With PBE, we obtain for HfTaNbZrO$_8$ (Cmm2) (+3% [100] uniaxial strain, lateral dimensions fixed) an energy relative to the unstrained cell of 12.75 meV/atom and a uniaxial stress, positive in tension of 10.78 GPa.

Calculations on Sn$_2$Ge$_3$Si$_7$ (Cm) (+3% [001] uniaxial strain, lateral dimensions fixed) with GFN1-xTB (tight binding) yield an energy relative to the unstrained cell of 8.861 meV/atom and a uniaxial stress, positive in tension of 3.775 GPa.

With PBEsol, we obtain for dizinc stannate (Pbam) (under biaxial strain of +0.5% in the (001) plane) an energy relative to the unstrained cell of 0.450 meV/atom and a mean in-plane stress, positive in tension of 1.262 GPa.

Calculations on high quartz (silicon(IV) oxide) (under biaxial strain of +2% in the (0001) plane) with PET-OMat-S (machine-learned potential) yield an energy relative to the unstrained cell of 5.180 meV/atom and a mean in-plane stress, positive in tension of 2.923 GPa.

With PET-MAD-S 1.6+D3(BJ) (machine-learned potential), we obtain for barium nitridoborate (P2$_1$2$_1$2$_1$) (under biaxial strain of +1.6% in the (001) plane) an energy relative to the unstrained cell of 2.559 meV/atom and a mean in-plane stress, positive in tension of 1.363 GPa.

Calculations on IrCu$_2$ (P-3m1) (under biaxial strain of -1.5% in the (0001) plane) with CHGNet 0.3.0 (machine-learned potential) yield an energy relative to the unstrained cell of 7.212 meV/atom and a mean in-plane stress, positive in tension of -6.628 GPa.

Calculations on an atomically thin sheet of MoSSe (under an in-plane biaxial strain of +6%) with GFN1-xTB (tight binding) yield an energy relative to the unstrained cell of 65.59 meV/atom and a mean in-plane stress, positive in tension of 4.965 N/m.

Calculations on Sr2HfRuO6 (I4/m) (+3.38% shear strain between [110] and [001]) with MACE-MPA-0 (machine-learned potential) (remark: doubtful: the cells may differ in a second way, such as a distortion that only some of them made, so their differences needn't come from the stated change) yield an energy relative to the unstrained cell of 1.813 meV/atom and a shear stress of 1.779 GPa.

With optB86b-vdW, we obtain for CdI2-type hafnium(IV) selenide (under biaxial strain of -1.5% in the (0001) plane) an energy relative to the unstrained cell of 5.178 meV/atom and a mean in-plane stress, positive in tension of -2.221 GPa.

Calculations on hcp metallic silver (+3% biaxial strain parallel to (0001), zero out-of-plane strain) with PBEsol (remark: doubtful) yield an energy relative to the unstrained cell of 21.96 meV/atom.

Calculations on WTiO4 (Cmmm) (+1.5% uniaxial strain along [100]) with PET-OMAD-S (machine-learned potential) yield an energy relative to the unstrained cell of 3.731 meV/atom and a uniaxial stress, positive in tension of 7.317 GPa.

Calculations on BaCu$_3$O$_4$ (Cmmm) (+3.6% shear, axes [100] and [001]) with SevenNet-l3i5 (machine-learned potential) yield an energy relative to the unstrained cell of 1.241 meV/atom and a shear stress of 0.708 GPa.

With PBEsol, we obtain for rutile vanadium(IV) oxide (under biaxial strain of +1.2% in the (110) plane) (remark: doubtful) an energy relative to the unstrained cell of 5.163 meV/atom.

Calculations on Sc2InGaO6 (R3) (-1% biaxial strain in the (11-20) plane) with PBEsol yield an energy relative to the unstrained cell of 1.963 meV/atom and a mean in-plane stress, positive in tension of -2.849 GPa.

With PET-MAD-S 1.6+D3(BJ) (machine-learned potential), we obtain for demicheleite-(Br) (bismuth thiobromide) (+2% biaxial strain parallel to (010), zero out-of-plane strain) an energy relative to the unstrained cell of 2.954 meV/atom and a mean in-plane stress, positive in tension of 0.818 GPa.

With MEAM (force field), we obtain for MnCo7 (Cmm2) (+2% uniaxial strain along [100]) an energy relative to the unstrained cell of 2.870 meV/atom and a uniaxial stress, positive in tension of 4.059 GPa.

With PBE, we obtain for hexagonal indium mononitride (under biaxial strain of -0.75% in the (10-10) plane) an energy relative to the unstrained cell of 1.282 meV/atom and a mean in-plane stress, positive in tension of -1.538 GPa.

With PET-OMAD-S (machine-learned potential), we obtain for Pb$_3$CdTe$_4$ (Imma) (under biaxial strain of -1.6% in the (100) plane) an energy relative to the unstrained cell of 6.489 meV/atom and a mean in-plane stress, positive in tension of -2.141 GPa.

Calculations on Sc$_4$InB$_2$N$_7$ (Cm) (under biaxial strain of -0.5% in the (001) plane) with SevenNet-0 (machine-learned potential) yield an energy relative to the unstrained cell of 0.389 meV/atom and a mean in-plane stress, positive in tension of -1.033 GPa.

With EAM (force field), we obtain for Ta$_2$MoCo$_9$ (R3m) (+1.6% biaxial strain parallel to (0001), zero out-of-plane strain) an energy relative to the unstrained cell of 8.652 meV/atom and a mean in-plane stress, positive in tension of 6.821 GPa.

With LDA, we obtain for Ga$_3$AlO$_6$ (Cm) (under biaxial strain of +1.5% in the (001) plane) an energy relative to the unstrained cell of 4.769 meV/atom and a mean in-plane stress, positive in tension of 5.064 GPa.

With PBE, we obtain for Sc2AlIn3N6 (P1) (+0.75% biaxial strain in the (010) plane) an energy relative to the unstrained cell of 0.965 meV/atom and a mean in-plane stress, positive in tension of 1.530 GPa.

Calculations on HfGeSi$_2$O$_8$ (Pmmm) (+3.6% [100] uniaxial strain, lateral dimensions fixed) with PBE (remark: doubtful) yield an energy relative to the unstrained cell of 18.19 meV/atom.

With PBE+D3(BJ), we obtain for rutile tin(IV) oxide (P4$_2$/mnm) (under biaxial strain of -1% in the (001) plane) an energy relative to the unstrained cell of 2.127 meV/atom and a mean in-plane stress, positive in tension of -2.737 GPa.